Compound & Space group & Case & Functional & Calculated energy band gap [eV] \\
\hline
Hf3MoN6WZr & R3 & +2.4% biaxial strain in the (0001) plane & GGA-PBEsol & 0.00 \\